DFT results

(100) MgNb2Ir2 surface (P4/mbm, no. 127), film thickness 11.5 Å / HSE06 hybrid DFT / computed bandgap energy: 0.0 eV
(10-11) HfCo6Si6 surface (P6/mmm, no. 191), film thickness 3.7 Å / HSE06 hybrid DFT / computed bandgap energy: 0.0 eV
IrCo4Ni3 (P3m1) / HSE12s / computed bandgap energy: 0.0 eV
(11-20) In3AlO6 surface (P-6m2, no. 187), film thickness 6.8 Å / HISS / computed bandgap energy: 3.5 eV
(100) BaZnAl3 surface (I-4m2, no. 119), film thickness 8.9 Å / r2SCAN meta-GGA / computed bandgap energy: 0.0 eV
(10-10) PdNiCu2 surface (R-3m, no. 166), film thickness 4.5 Å / HSE06 hybrid DFT / computed bandgap energy: 0.0 eV
(110) Ba4PbAt4 surface (C2/m, no. 12), film thickness 9.6 Å / N12-SX / computed bandgap energy: 0.9 eV
BaLaAgS3 (P21/m, no. 11) / HISS+SOC / computed bandgap energy: 2.7 eV
(010) FeBi2F8 surface (C2/m, no. 12), film thickness 11.0 Å / r2SCAN meta-GGA / computed bandgap energy: 0.9 eV
CdSnZnO3 (P21/m, no. 11) / HISS / computed bandgap energy: 2.2 eV
(010) Pd3CuGa2 surface (Ibam, no. 72), film thickness 13.1 Å / HSE12s / computed bandgap energy: 0.0 eV
(110) HfZrAg2 surface (P4mm, no. 99), film thickness 9.7 Å / r2SCAN+SOC / computed bandgap energy: 0.0 eV
orthorhombic KCN (Pmmn, no. 59) / HSE06 hybrid DFT / computed bandgap energy: 7.0 eV
AsSeCl (P3m1, no. 156), 2D sheet, N = 3 layers / DFT-LDA / computed bandgap energy: 0.0 eV
FeCu2Al2In2 (F222) / PBEsol+DMFT / computed bandgap energy: 0.0 eV
SrAl2Ge2O8 (P-3, no. 147) / RS-DDH / computed bandgap energy: 7.4 eV